DFT results

| Formula | System | Functional | Remark | Result |
|---|---|---|---|---|
| a Ga dangling bond (backed by three N) with added H near the interface of Si3N4 on GaN(1-100) | 0.6 Å into the GaN from interface 1 | hybrid DFT (HSE06) | one site in one model; a metastable level; a lower structure may be missing; the carrier is trapped on other atoms nearby; this method missed its lab check | (+1/0) charge transition level above the VBM of GaN 1.11 eV |
| near-interface Ga vacancy, SiO<sub>2</sub> on the polar faces of GaN | 3.3 Å into the GaN from interface 1 (Ga-face (0001) GaN against SiO<sub>2</sub>), site bonded to 4 N | hybrid DFT (HSE06) | one site in one model; a metastable level; a broken-symmetry spin state; this method missed its lab check | (+1/0) charge transition level above the VBM of GaN 0.52 eV; E<sub>c</sub> − E(+1/0), GaN 2.69 eV; +1/0 trap level above the valence band edge of amorphous SiO<sub>2</sub> 1.55 eV; separation between the amorphous SiO<sub>2</sub> conduction-band edge and the +1/0 trap level, E<sub>C</sub> − E<sub>t</sub> 5.92 eV |
| V_Al near the interface of coherently strained Al<sub>0.5</sub>Ga<sub>0.5</sub>N on GaN(0001) | depth 4.1 Å in Al<sub>0.5</sub>Ga<sub>0.5</sub>N from interface 1, GaN Ga-face (0001) contacting Al<sub>0.5</sub>Ga<sub>0.5</sub>N, bonded to 4 N | TASK | one site in one model; a metastable level in HSE06; the defect moves or rebonds away from this site; not converged with the cell's size; the same calculation in HSE06 missed its lab check | (+3/+2) charge transition level above the VBM of GaN 0.58 eV |
| calcium on the gallium site near the Al<sub>2</sub>O<sub>3</sub>/GaN(0001) interface | 3.3 Å inside GaN from interface 1, Al<sub>2</sub>O<sub>3</sub>/GaN on the (0001) Ga face | hybrid DFT (HSE06) | one site in one model; involves a charge at which the stack's own anions bond to each other; this method missed its lab check | (+1/-1) charge transition level above the VBM of GaN 0.78 eV |
| an O vacancy near the interface of HfO2 on GaN(0001) | 3.3 Å into the amorphous HfO2 from interface 1, the Ga face, (0001), of GaN against HfO2, at a site bonded to 4 Hf | hybrid DFT (HSE06) | one site in one model; one charge is only metastable; the glass itself may hold the carrier; the defect moves or rebonds away from this site; not converged with the cell's size; a lower structure may be missing; this method missed its lab check | (+2/-2) charge transition level above the VBM of GaN 4.04 eV; E<sub>c</sub> − E(+2/-2), GaN -0.83 eV; +2/-2 trap level above the valence band edge of amorphous HfO<sub>2</sub> 4.93 eV; separation between the amorphous HfO<sub>2</sub> conduction-band edge and the +2/-2 trap level, E<sub>C</sub> − E<sub>t</sub> 0.63 eV |
| near-interface V_Ga-H defect in a pseudomorphic Al<sub>0.25</sub>Ga<sub>0.75</sub>N/GaN(0001) heterostructure | 4.2 Å into the Al0.25Ga0.75N from interface 1, the Ga face, (0001), of GaN against Al0.25Ga0.75N | hybrid DFT (HSE06) | one site in one model; a metastable level; the defect moves or rebonds away from this site; this method missed its lab check | (+4/+3) charge transition level above the VBM of GaN 0.57 eV; (+3/+2) charge transition level above the VBM of GaN 1.32 eV |
| Ga vacancy near the interface of an Al<sub>2</sub>SiO<sub>5</sub> layer on a GaN(0001) substrate | 0.8 Å deep in GaN from interface 1, the Ga-polar (0001) face of GaN in contact with Al<sub>2</sub>SiO<sub>5</sub>, coordinated by 3 N and 1 O | TASK | one site in one model; one charge is only metastable; the defect moves or rebonds away from this site; includes a wider rearrangement of the stack; not converged with the cell's size; the same calculation in HSE06 missed its lab check | (+4/+3) charge transition level above the VBM of GaN -0.56 eV |